FePd2Pt intermetallic (space group P4/mmm) by r2SCAN → field gradient Vzz (Pt) -5.08 ×10²¹ V/m², field gradient's asymmetry (Pt) 0.00
InxAl1−xN (x = 0.3125)/AlxGa1−xN (x = 0.25) interface grown on ZnO(0001) by HSE06 + spin-orbit coupling (remark: this method failed a lab check: barrier for holes) → hole barrier from the first layer into the second -0.125 eV
HfNBr/BiTeCl heterobilayer by r2SCAN+rVV10 with HSE06 band edges (remark: this method failed a lab check: barrier for holes) → hole barrier from the lower sheet into the upper -0.223 eV
Ca8IrGa2 intermetallic (space group C2/m), 193Ir Mössbauer spectrum by r2SCAN → quadrupole splitting (Ir) 1.08 mm/s, field gradient Vzz (Ir) 6.94 ×10²¹ V/m², field gradient's asymmetry (Ir) 0.17
CsSrNpBr6 (space group Cc) by r2SCAN+rVV10 → cohesive energy 3.93 eV/atom, density 4.71 g/cm³
Ba2MnScO6 (barium manganese scandium oxide) (space group Fm-3m) by r2SCAN → Curie temperature 65 K, mean field temperature 69 K, Curie Weiss temperature 69 K, magnon bandwidth 10 meV
VCoGa2 intermetallic (space group P4/mmm) by r2SCAN + spin-orbit coupling → magnetic anisotropy constant 0.0047 MJ/m³, magnetic anisotropy energy 0.0008 meV per magnetic atom
La3Si6N11 (space group P4bm) by GW (G0W0 from r2SCAN) → theoretical band gap 4.65 eV
Ta2RuPt intermetallic (space group I4/mmm) by r2SCAN → field gradient Vzz (Ta) 2.07 ×10²¹ V/m², quadrupole coupling size (Ta) 159 MHz, highest NQR line (Ta) 34.1 MHz, field gradient Vzz (Ru) -0.67 ×10²¹ V/m²
ordered AgGaTe0.5Se1.5 (space group C2) by r2SCAN+rVV10 → rms displacement along one axis at 298 K (Ag) 0.185 Å, rms displacement along one axis at 298 K (Ga) 0.118 Å, rms displacement along one axis at 298 K (Te) 0.129 Å, rms displacement along one axis at 298 K (Se) 0.127 Å
AgTe3 (space group I4/mmm) by r2SCAN+rVV10 → lowest plasmon 15.47 eV
ZnS (110) [F-43m] covered by Si3Ge (112) [P-4m2] [diamond structure (110)] by r2SCAN+rVV10 → interface dipole 0.32 eV
Nb2Mn3Co intermetallic (space group P6_3/mmc) by r2SCAN + spin-orbit coupling → orbital moments (spins along c, Mn) 0.005 μB, orbital moments (spins along [120], Mn) 0.006 μB
As2TeSe2 (space group C2/m), point defect Ge_As, site 4i at 0.3 0 0.86, in the growth that favours it most by r2SCAN+rVV10 with HSE06 band edges → formation energy with Fermi level at valence band top (charge +1) 0.23 eV, formation energy with Fermi level at valence band top (charge 0) 0.53 eV, formation energy with Fermi level at valence band top (charge -1) 0.93 eV
La3Rh2PtSn3 intermetallic (space group P-62m) by r2SCAN → field gradient Vzz (Pt) 0.25 ×10²¹ V/m², field gradient's asymmetry (Pt) 0.00
TiSe2/1L Bi2Se3 contact by r2SCAN+rVV10 with HSE06 band edges (remark: this method failed a lab check: a barrier's change between two contacts, against spectra) → electron barrier -0.106 eV